First-principles data

formula & symmetry & method & result & experimental value \\
\hline
triclinic Mg5O2(AsO4)2 & P-1, triclinic & r2SCAN+U & crystal density 3.57 g/cm3 & - \\
monoclinic Ca3Pt7Si4 & C2/m, monoclinic & r²SCAN & crystal density 11.19 g/cm3; energy above the convex hull of competing phases 42 meV/atom; cohesive energy of the solid 5.61 eV per atom; density of states at the Fermi energy 0.35 per eV per atom & - \\
hexagonal Sr2RhCu & P63/mmc, hexagonal & vdW-DF3-opt2 & crystal density 4.70 g/cm3; energy above the convex hull of competing phases -6 meV/atom; density of states at the Fermi energy 0.53 per eV per atom & - \\
Zr2AlN & Cmcm & r²SCAN & crystal density 5.84 g/cm3; energy above the convex hull of competing phases 53 meV/atom; cohesive energy of the solid 6.14 eV per atom; density of states at the Fermi energy 0.37 per eV per atom & - \\
Zr3SnO8 & P-43m & r²SCAN & crystal density 6.41 g/cm3; energy above the convex hull of competing phases 48 meV/atom; cohesive energy of the solid 6.81 eV per atom & - \\
orthorhombic Cd3AsCl3 & Pnma, orthorhombic & r2SCAN+rVV10 & crystal density 4.61 g/cm3; energy above the convex hull of competing phases 11 meV/atom; cohesive energy of the solid 2.53 eV per atom & - \\
orthorhombic KEr4Ge4 & Pnma, orthorhombic & r²SCAN & crystal density 7.74 g/cm3; energy above the convex hull of competing phases 178 meV/atom; density of states at the Fermi energy 0.45 per eV per atom & - \\
orthorhombic Y3Ag2Ga9 & Immm, orthorhombic & r²SCAN & crystal density 6.97 g/cm3; energy above the convex hull of competing phases 16 meV/atom; cohesive energy of the solid 3.61 eV per atom; density of states at the Fermi energy 0.41 per eV per atom & - \\
Pt3Bi2Se2 & I213 & GGA-PBEsol & crystal density 12.47 g/cm3; energy above the convex hull of competing phases 33 meV/atom; density of states at the Fermi energy 0.23 per eV per atom & - \\
tetragonal La2Te & I4/mmm, tetragonal & GGA-PBEsol & crystal density 7.35 g/cm3; energy above the convex hull of competing phases -15 meV/atom; density of states at the Fermi energy 0.97 per eV per atom & - \\
cubic Ce3Al & Pm-3m, cubic & r²SCAN & crystal density 6.97 g/cm3; energy above the convex hull of competing phases -16 meV/atom; cohesive energy of the solid 4.11 eV per atom; density of states at the Fermi energy 1.62 per eV per atom & Ce3Al (hexagonal, P63/mmc): density 6.342 g/cm³ (X-ray density) \\
triclinic BaGa2SiSe6 & P1, triclinic & r²SCAN & crystal density 4.80 g/cm3; energy above the convex hull of competing phases 2 meV/atom; cohesive energy of the solid 3.81 eV per atom & BaGa2SiSe6 (trigonal, R3): density 4.984 g/cm³ (X-ray density) \\
cubic Li3NbO4 & I-43m, cubic & r²SCAN & crystal density 3.99 g/cm3; energy above the convex hull of competing phases -35 meV/atom; cohesive energy of the solid 5.44 eV per atom & - \\
orthorhombic LaScO3 & Pnma, orthorhombic & r²SCAN & crystal density 5.79 g/cm3; energy above the convex hull of competing phases -62 meV/atom; cohesive energy of the solid 7.12 eV per atom & density 5.786 g/cm³ (perovskite, from unit-cell volume) \\
Sr2Pd3In & R-3m & r²SCAN & crystal density 7.66 g/cm3; energy above the convex hull of competing phases 20 meV/atom; density of states at the Fermi energy 0.44 per eV per atom & - \\
monoclinic AgCdInSe3 & Cm, monoclinic & r²SCAN & crystal density 5.58 g/cm3; energy above the convex hull of competing phases 13 meV/atom; cohesive energy of the solid 2.92 eV per atom & - \\
tellurantimony (Sb2Te3) & - & r2SCAN+D4 & crystal density 6.28 g/cm3; energy above the convex hull of competing phases -36 meV/atom & density 6.44 g/cm³ (298 K) \\
monoclinic Ba2Ni(OH)6 & P21/c, monoclinic & r2SCAN+U & crystal density 4.57 g/cm3; energy above the convex hull of competing phases -11 meV/atom & - \\
orthorhombic LiGe2N3 & Cmc21, orthorhombic & optB86b-vdW & crystal density 4.80 g/cm3; energy above the convex hull of competing phases -123 meV/atom & - \\
tetragonal HfGeTe & P4/nmm, tetragonal & vdW-DF-cx & crystal density 10.04 g/cm3; energy above the convex hull of competing phases -54 meV/atom; density of states at the Fermi energy 0.15 per eV per atom & density 9.88 g/cm³ (tetragonal, X-ray density) \\
popovite (Cu5O2(AsO4)2) & - & r2SCAN+U & crystal density 5.13 g/cm3; energy above the convex hull of competing phases 14 meV/atom & - \\
orthorhombic ScHfGe4 & Amm2, orthorhombic & r²SCAN & crystal density 7.88 g/cm3; energy above the convex hull of competing phases -7 meV/atom; cohesive energy of the solid 4.87 eV per atom; density of states at the Fermi energy 0.26 per eV per atom & - \\
hexagonal CaGa2P2 & P63/mmc, hexagonal & rev-vdW-DF2 & crystal density 3.81 g/cm3; energy above the convex hull of competing phases -43 meV/atom & density 3.853 g/cm³ (hexagonal, single crystal, 200 K, X-ray density) \\
monoclinic TiMoAs2 & P21/m, monoclinic & r²SCAN & crystal density 7.27 g/cm3; energy above the convex hull of competing phases 39 meV/atom; cohesive energy of the solid 4.66 eV per atom; density of states at the Fermi energy 0.30 per eV per atom & - \\